NaO₈Ta₃ [P2₁/c] by Boltzmann equation in r²SCAN -> share of the lattice thermal conductivity that is tunnelling between modes at 300 K by the Boltzmann equation in r2SCAN 14.56 %, ratio of the best direction's lattice thermal conductivity to the worst's at 300 K by the Boltzmann equation in r2SCAN 1.94, lattice thermal conductivity in its worst direction at 300 K by the Boltzmann equation in r2SCAN 2.56 W/(m K), mean width of the phonons, as a share of their frequency, at 300 K by the Boltzmann equation in r2SCAN 1.93 %, mean lattice thermal conductivity in r2SCAN at 300 K 3.6 W/(m K)
CaPt₄Si₂ [P4₂/mnm] by r²SCAN -> volume 16 Å³ per atom
Li₆Sn₃Tl [P2₁/m] by G0W0@r²SCAN -> lifetime of electrons at 2 eV by G0W0 8.4 fs, inelastic mean free path of electrons at 2 eV by G0W0 5.0 nm, inelastic mean free path of electrons at 5 eV by G0W0 1.1 nm, lifetime of holes at 2 eV by G0W0 4.9 fs, inelastic mean free path of holes at 2 eV by G0W0 2.1 nm
Ba₃Bi₅ [Fdd2] by r²SCAN, intrinsic part, bands filled at 300 K -> spin Hall conductivity in r2SCAN with the spin along its own flow 242 ħ/e S/cm, spin Hall conductivity in r2SCAN 118 ħ/e S/cm
AlRhO3 [P63/mmc] by Boltzmann equation in the hybrid HSE06 -> share of the lattice thermal conductivity that is tunnelling between modes at 300 K by the Boltzmann equation in HSE06 0.28 %, ratio of the best direction's lattice thermal conductivity to the worst's at 300 K by the Boltzmann equation in HSE06 2.19, lattice thermal conductivity in its worst direction at 300 K by the Boltzmann equation in HSE06 50.88 W/(m K), mean width of the phonons, as a share of their frequency, in HSE06 at 300 K 0.5 %, mean lattice thermal conductivity at 300 K by the Boltzmann equation in HSE06 91.37 W/(m K)
KPd₆Se₂ [P4/mmm] by r²SCAN -> resistivity at 300 K 77 μΩ cm
CoCu₂O₄ [C2/m] by r²SCAN+U -> largest atomic moment 2.48 μB, magnetisation 0.00 T, lead of parallel spins over the best other order -119 meV per magnetic atom
Ca₂In₃Pd₄ [C2/m] by r²SCAN -> density 7.23 g/cm³, energy above competing phases 63 meV/atom, cohesive energy 3.76 eV/atom, states at Fermi level 0.45 per eV per atom
MgNi₄O₈ [R3̄m], temperature: 300, mass of: O, mass: 48.0 by Boltzmann equation in r²SCAN+U, with O's mass set to 48 -> mean width of the phonons, as a share of their frequency, at 300 K by the Boltzmann equation in r2SCAN+U, with one element's mass changed 0.60 %, share of the lattice thermal conductivity that is tunnelling between modes at 300 K by the Boltzmann equation in r2SCAN+U, with one element's mass changed 1.00 %, share of the heat-carrying phonons' scattering that is by four-phonon collisions at 300 K by the Boltzmann equation in r2SCAN+U, with one element's mass changed 3.0 %, free path beyond which half of the heat is carried at 300 K by the Boltzmann equation in r2SCAN+U, with one element's mass changed 53.9 nm
AgGaS₃Zn [I4̄2d] by r²SCAN -> volume 21 Å³ per atom
chalcopyrite As₂SnZn(110) by r²SCAN+rVV10 -> surface energy 0.8 J/m²
wolframite InTaO4 [P2/c] by r²SCAN -> lattice thermal conductivity in its best direction at 300 K by the Boltzmann equation in r2SCAN 16.04 W/(m K)